First-principles data

crystal	space group	system	functional	remark	result	experiment
KLaTi2O6	Fm-3m	-	mBJ	-	calculated bandgap 2.8 eV	-
ordered In0.5Ga0.5P	P3m1, no. 156	-	PET-MAD-S 1.6 (machine-learned potential)	-	atomic volume 23 Å³/atom	-
Ta3WO8 (tantalum tungsten oxide)	Immm, no. 71	under an applied pressure of 20 GPa	GGA-PBEsol	-	atomic volume 11 Å³/atom	-
Pb2SnTiO6 (lead tin titanium oxide)	R3m, no. 160	-	vdW-DF-C09	doubtful: it includes the strain energy of another functional's geometry	formation enthalpy -2.2 eV per atom	-
SbI3	-	2D form, isotropic in-plane strain of -0.8%	DFT-LDA	-	calculated minimum direct band gap 2.294 eV	-
ordered WSe1.5Te0.5	P-3m1, no. 164	+1.8% shear, axes [1-100] and [11-20]	rVV10	-	mean nearest-neighbor separation 2.603 angstrom; distance from selenium to the closest atom in its first coordination shell 2.572 angstrom; largest Se–ligand distance in the first coordination shell 2.593 angstrom	-
WN (tungsten nitride)	P63mc, no. 186	-	GGA-PBE	-	c13 240.8 GPa; c33 649.6 GPa; c44 58.69 GPa; Poisson's ratio νH in the Hill approximation 0.391; isotropic aggregate VP 5.351 km/s; polycrystalline shear wave velocity 2.263 km/s	-
KHTa2O6	R3	-	SevenNet-l3i5 (machine-learned potential)	-	formation enthalpy -2.2 eV per atom	-
GaAlN2	Pmn21	-	GGA-PBEsol	-	static dielectric constant κ 9	-
YAlS3 (yttrium aluminum sulfide)	R-3c, no. 167	-	GGA-PBEsol	-	formation enthalpy -1.5 eV per atom	-
VNb3N4 (vanadium niobium nitride)	R-3m, no. 166	-	GGA-PBE	-	D(E) averaged from about 0.2 eV below to about 0.2 eV above EF 0.622 states/eV per atom	-
TiV2NbO8 (titanium vanadium niobium oxide)	Pm, no. 6	+3% uniaxial strain parallel to [001]	PET-OMat-S (machine-learned potential)	doubtful: it relaxed to a cell whose proportions differ from the given one's by over 8%	atomic volume 18 Å³/atom	-
Cu3Sc2AlO6 (copper scandium aluminum oxide)	C2/m, no. 12	cell parameters taken from Cu3In2AlO6	GGA-PBE	-	mean nearest-neighbor separation 1.941 angstrom; average Sc-site bond length (6 nearest neighbors) 2.169 angstrom	-
α-Si3N4	P31c	+1% biaxial strain in the (0001) plane	GFN1-xTB (tight binding)	-	electron effective mass m* 0.85 m_e	Si3N4 (amorphous): electron mass = 0.5 m_e (film, approximate value)
ordered Sn0.25Si0.75	P3m1, no. 156	-	GFN1-xTB (tight binding)	-	atomic volume 24 Å³/atom	-
BaSrHf2O6	P4/mmm	-	GGA-PBEsol	doubtful	reciprocal of the direction-averaged inverse hole effective mass 1.179 m_e	-
TaMoCo2	Cmmm	+3.6% shear strain between [001] and [100]	GGA-PBEsol	-	frequency of the lowest Γ-point optical mode (negative values denote imaginary frequencies) 64.61 cm-1	-
ordered Ge0.125Si0.875C	Pm, no. 6	cell parameters taken from SnSi7C8	r2SCAN meta-GGA	without LO-TO splitting	highest-frequency Γ mode without LO–TO splitting 872 cm-1	-
Co3TlN (cobalt thallium nitride)	Pm-3m, no. 221	-	GGA-PBE	-	mass per unit volume 11.19 g cm⁻³; mean nearest-neighbor separation 2.104 angstrom; unit-cell edge length a 3.886 angstrom; average Co-site bond length (2 nearest neighbors) 1.943 angstrom	-
ordered CuIn0.5Ga0.5O2	P-3m1, no. 164	-	r2SCAN meta-GGA	-	calculated minimum direct band gap 1.277 eV	-
V2O5	-	sheet	HSE06 hybrid DFT	-	conduction band minimum below the vacuum level 6.2 eV	-
IrNiGe (iridium nickel germanide)	P63/mmc, no. 194	-	r2SCAN+rVV10	-	D(E) averaged from about 0.2 eV below to about 0.2 eV above EF 0.515 states/eV per atom	-
Sc2Ge2Te5	P-3m1, no. 164	under biaxial strain of +2% in the (0001) plane, other dimensions fixed	rev-vdW-DF2	-	calculated minimum direct band gap 0.792 eV	-
La2YAlO6 (lanthanum yttrium aluminum oxide)	R-3, no. 148	-	SevenNet-l3i5 (machine-learned potential)	-	frequency of the lowest Γ-point optical mode (negative values denote imaginary frequencies) 87.01 cm-1	-